{"formula": "La₂GeCl₂", "sg": "P3̄m1, #164", "xc": "r2SCAN's bands fitted to HSE06's (with spin-orbit coupling)", "band gap used in the calculation (HSE06 with spin-orbit coupling) [eV]": 0.74}
{"formula": "Mg₄TiN₄", "sg": "P1̄, #2", "xc": "DFT-r2SCAN", "κ_L along the highest-κ direction at 300 K (r2SCAN, BTE) [W/(m·K)]": 14.62}
{"formula": "GaPO₄", "sg": "F4̄3m, #216", "case": "window: 770 1250", "xc": "DFT-PBEsol", "ω_max(Γ) without LO-TO splitting [cm-1]": 1161}
{"formula": "CrTaO₄", "sg": "I4₁md, #109", "xc": "Meep, on r2SCAN+U with the gap of HSE06", "extinction ratio of the wire-grid polariser at a wavelength of 248 nm [dB]": 9.1, "WGP transmittance at 248 nm [%]": 72}
{"formula": "Cu₂ZnGeSe₂S₂", "sg": "Pmn2₁, #31", "xc": "DFT-r2SCAN", "D_calc [g/cm³]": 5.03, "E_hull (compound itself excluded from the hull) [meV/atom]": 7, "cohesive energy [eV/atom]": 3.50}
{"formula": "BaCaSn₂", "sg": "Cmcm, #63", "xc": "the Boltzmann equation for a metal (on r2SCAN's electron-phonon coupling, with PBEsol's spin-orbit correction)", "electronic mean free path ℓ at T = 300 K from r²SCAN, with any spin–orbit coupling correction included [nm]": 5.5, "r2SCAN electron-phonon resistivity at 300 K, SOC-corrected where applicable [micro-ohm cm]": 121.01, "line resistivity at 8 nm linewidth and 300 K (square cross-section, r2SCAN with any spin-orbit coupling correction) [micro-ohm cm]": 141.9, "electron momentum relaxation time at 300 K (Drude model) [fs]": 15.3, "ratio of worst-direction to best-direction resistivity in r2SCAN, after any SOC correction": 1.65, "phonon-limited resistivity at 300 K along the most conductive direction (r2SCAN, with any spin-orbit correction) [micro-ohm cm]": 95.37}
{"formula": "CdGa₄Sb₄S", "sg": "R3m, #160", "xc": "DFT-HSE06", "lattice thermal conductivity along the a axis at 300 K from the Boltzmann transport equation with HSE06 [W/(m·K)]": 13.03, "κ_ph,b (300 K, HSE06 BTE) [W/(m·K)]": 13.03, "κ_L along c at 300 K (HSE06, phonon BTE) [W/(m·K)]": 8.94, "phonon mean free path at 50% cumulative lattice thermal conductivity at 300 K (BTE, HSE06) [nm]": 150.0, "direction-averaged LTC in the isotopically pure limit at 300 K (phonon BTE at the HSE06 level) [W/(m·K)]": 11.86, "Γ_4ph/Γ_total of heat-carrying modes (300 K, BTE, HSE06) [%]": 15.0}
{"formula": "rocksalt SrPo", "case": "temperature: 300, carriers: holes, doping: 19", "xc": "AMSET in r2SCAN with spin-orbit coupling", "μ_p at 300 K from AMSET [cm² V⁻¹ s⁻¹]": 40, "thermoelectric power from AMSET for 10¹⁹ holes/cm³ at 300 K [uV/K]": 239, "p-type PF_max (AMSET, 300 K) [μW/(cm K²)]": 16.6}